amorphous HfO2 with 6.7 OH per nm², reaction HfCl4 → HfCl3* + Cl* at a full inhibitor layer of benzotriazole (bound by benzotriazole + OH* → C6H4N3* + H2O; 4.2 per nm²), less one molecule per cell,, 1.19 nm² cell, gas at 10 Pa | transition-state theory on rev-vdW-DF2//r2SCAN+rVV10 (remark: not checked against measurements; from a constrained structure, not a true saddle; one patch of a glass that a learned potential made; other bonds change too; the top may be a constrained point on the way into the layer; with estimated vibrations) | log10 kr (reverse reaction, kr in s⁻¹) at 250 °C 5.2